DFT results

r²SCAN gives Sn2P3O10 in No. 11 a DOS at the Fermi level of 0.12 per eV per atom.
HSE gives Rb6(AsF6)F6 in No. 148 a calculated energy gap for one spin direction of 6.75 eV.
r²SCAN predicts that Ta3Nb4Mo in No. 123 has a B0 of 195 GPa.
r²SCAN gives Zn3MnCr8Se16 in No. 160 a net spin moment of 1.0 μ_B/atom.
r²SCAN gives Sr2Cu4AlGe3 in No. 115 an interband part of Im ε(ω) at a photon energy of 3 eV of 8.7 and an interband part of Im ε(ω) at a photon energy of 5 eV of 7.3.
r2SCAN+rVV10 gives La4MgTe7 in No. 8 a modulus of rigidity of 20.3 GPa, a Young modulus of 53.0 GPa, a ν of 0.30, a mass density of 5.90 g cm⁻³, an inverse volume compressibility of 45.1 GPa and a universal anisotropy of 0.41.
r²SCAN gives CaRh2Ga9 in P6/mmm a single-crystal elastic constant C11 of 164 GPa, a single-crystal elastic constant C12 of 92.4 GPa, a single-crystal elastic constant C13 of 46.4 GPa, a single-crystal elastic constant C33 of 103 GPa and a single-crystal elastic constant C44 of 43.3 GPa.
r²SCAN predicts that Hf2VB6 in No. 191 has a mean Hf Bader volume of 11.2 Å^3, a mean V Bader volume of 9.2 Å^3 and a mean B Bader volume of 8.7 Å^3.
r2SCAN+rVV10 gives C24H32CuN8O4S2 in No. 2 a magnitude of the S quadrupole coupling constant of 35.8 MHz and a highest nuclear quadrupole resonance frequency of sulfur of 17.9 MHz.
r2SCAN+rVV10 predicts that C6H6AgBF4N4 in No. 7 has a mh* (21° from a) of 1.2 m_e and a hole mass 21° off the ab-plane normal of 2.0 m_e.
r²SCAN predicts that ZnGa4Al2 in No. 11 has a 400–700 nm absorption cross section per volume of a sphere in water in the small-particle limit of 3.9 μm²/μm³ and a 700–1350 nm absorption cross section per volume of a sphere in water in the small-particle limit of 1.1 μm²/μm³.
r²SCAN predicts that NiAs-type NiBi in P63/mmc has a mean atomic volume of 19 Å³/atom.
r²SCAN gives Ba4PtRe2O12 in No. 12 a 5p orbital population per Ba atom (occupied states) of 5.9, a barium 5p band centre (filled states only, valence band top at zero) of -11.84 eV, a 5d orbital population per Pt atom (occupied states) of 8.3, a platinum 5d band centre (filled states only, valence band top at zero) of -2.26 eV, a 5d orbital population per Re atom (occupied states) of 3.8 and a rhenium 5d band centre (filled states only, valence band top at zero) of -6.14 eV.
r2SCAN+rVV10 gives K3GdBr6 in No. 5 a Vzz at the Gd nucleus of -1.49 ×10²¹ V/m², an EFG asymmetry parameter η at the Gd site of 0.02, a magnitude of the Gd quadrupole coupling constant of 45.7 MHz and a highest nuclear quadrupole resonance frequency of gadolinium of 22.9 MHz.
r2SCAN+rVV10 predicts that Ba2CeAg2Se5 in C2/m has a distance between the nearest silver and selenium atoms of 2.61 angstrom, a distance between the nearest cerium and selenium atoms of 2.84 angstrom and a distance between the nearest barium and selenium atoms of 3.22 angstrom.
r²SCAN predicts that ordered Mg3In0.75Al0.25 in No. 123 has an E_form of -0.1 eV per atom.